DFT results

- wurtzite aluminum nitride (P63mc), B_{i}: DD-RSH-CAM (remark: a lower state may be missing; a charge may not be stable; this method missed its lab check) transition level ε(+3/+2) measured from the VBM 3.00 eV, transition level ε(+3/+2) measured down from the CBM 3.40 eV, transition level ε(+2/+1) measured from the VBM 3.12 eV, transition level ε(+2/+1) measured down from the CBM 3.28 eV
- diamond cubic silicon (Fd-3m), Re_{Si}, N↑ − N↓ equivalent to 2 μB at q = +1 and 1 μB at q = 0: hybrid DFT (HSE06) transition level ε(+1/0) measured from the VBM 0.03 eV, transition level ε(+1/0) measured down from the CBM 1.11 eV [observed: Si (Fd-3m): defect level below the conduction band = 0.35 eV (single crystal, for Re, donor, DLTS)]
- quartz (silica) (P3221), Au_{i}, global-minimum configuration found for each charge state: DD-r2SCAN (remark: a doubtful state; not checked against measurements) transition level ε(+1/−1) measured from the VBM 6.58 eV, pressure coefficient of ε(+1/-1) − EV 81 meV/GPa, shift per unit pressure of the (+1/-1) trap depth measured from the conduction band edge, EC − ET 48 meV/GPa
- α-quartz germanium dioxide, Ru_{Ge}: DD-RSH-CAM (remark: less sure for a partly filled d or f shell; the host's gap may be too wide) transition level ε(−1/−3) measured from the VBM 7.91 eV, transition level ε(−1/−3) measured down from the CBM 0.75 eV
- t-zirconia, Nb_{Zr}: G0W0@r2SCAN + r2SCAN relaxation energies (remark: less sure for a partly filled d or f shell; the host's gap may be too narrow; not converged with the cell's size; not checked against measurements) transition level ε(+1/0) measured from the VBM 4.21 eV
- zircon-type hafnium silicate, Ru_{i}: DD-RSH-CAM (remark: a lower state may be missing; less sure for a partly filled d or f shell; a charge may not be stable; an unsure finite-size correction; the carriers may be the host's own; this method missed its lab check) transition level ε(+5/+4) measured from the VBM 0.20 eV, transition level ε(+5/+4) measured down from the CBM 8.66 eV
- intralayer H interstitial in free-standing monolayer InSe: r2SCAN+rVV10 (remark: such values missed their lab check) transition level ε(+1/−1) measured from the VBM 1.32 eV, transition level ε(+1/−1) measured down from the CBM 0.75 eV, (+1/-1) transition level referenced to vacuum -4.95 eV
- beta-molybdenum disilicide (P6222), Mg_{i}: DD-RSH-CAM (remark: an unsure finite-size correction; a charge may not be stable; a lower state may be missing; this method missed its lab check) transition level ε(+2/+1) measured from the VBM 0.06 eV, transition level ε(+2/+1) measured down from the CBM 0.30 eV
- Na adsorbed on free-standing monolayer 1T-SnS2: rev-vdW-DF2 (remark: a shallow level, mostly set by the cell's size; depends on the cell's size; such values missed their lab check) transition level ε(+1/0) measured from the VBM 1.12 eV, transition level ε(+1/0) measured down from the CBM 0.37 eV, (+1/0) transition level referenced to vacuum -5.83 eV
- C (carbon) (Fd-3m), Ru_{C}, N↑ − N↓ equivalent to 1 μB at q = +1 and 0 μB at q = 0: DD-r2SCAN transition level ε(+1/0) measured from the VBM 0.23 eV, transition level ε(+1/0) measured down from the CBM 5.36 eV
- free-standing GaTe monolayer with C at the Te site: r2SCAN+rVV10 + spin-orbit coupling (remark: such values missed their lab check) transition level ε(0/−1) measured from the VBM 0.74 eV, transition level ε(0/−1) measured down from the CBM 0.97 eV, (0/-1) transition level referenced to vacuum -4.66 eV, transition level ε(−1/−2) measured from the VBM 2.35 eV, transition level ε(−1/−2) measured down from the CBM -0.64 eV, (-1/-2) transition level referenced to vacuum -3.06 eV
- Cl on Se's site in free-standing monolayer GaSe: dielectric-dependent range-separated hybrid r2SCAN (remark: such values missed their lab check) transition level ε(+1/0) measured from the VBM 2.29 eV, transition level ε(+1/0) measured down from the CBM 1.44 eV, (+1/0) transition level referenced to vacuum -4.50 eV, transition level ε(0/−1) measured from the VBM 2.63 eV, transition level ε(0/−1) measured down from the CBM 1.11 eV, (0/-1) transition level referenced to vacuum -4.16 eV
- an adatom of In on free-standing monolayer 1T-PtSe2: r2SCAN+rVV10 + spin-orbit coupling (remark: such values missed their lab check) transition level ε(+1/0) measured from the VBM 0.89 eV, transition level ε(+1/0) measured down from the CBM 0.51 eV, (+1/0) transition level referenced to vacuum -4.87 eV, transition level ε(0/−1) measured from the VBM 1.65 eV, transition level ε(0/−1) measured down from the CBM -0.25 eV, (0/-1) transition level referenced to vacuum -4.11 eV
- ferroelectric lithium tantalate (R3c), N_{i}: DD-RSH-CAM (remark: a lower state may be missing; this method missed its lab check) transition level ε(−1/−3) measured from the VBM 5.10 eV, transition level ε(−1/−3) measured down from the CBM 1.52 eV
- rhombohedral yttrium oxyfluoride, Ga_{Y}: hybrid DFT (HSE06) (remark: the host's gap may be too narrow) transition level ε(0/−2) measured from the VBM 5.03 eV, transition level ε(0/−2) measured down from the CBM 1.60 eV
- β-gallium oxide (C2/m), Cr_{Ga}, 4-fold O-coordinated Ga site, mean distance 1.84 Å, total magnetic moment 1 μB for q = +2 and 2 μB for q = +1, metastable configuration for q = +1: DFT (r2SCAN) (remark: this method missed its lab check) transition level ε(+2/+1) measured from the VBM 0.66 eV, transition level ε(+2/+1) measured down from the CBM 2.36 eV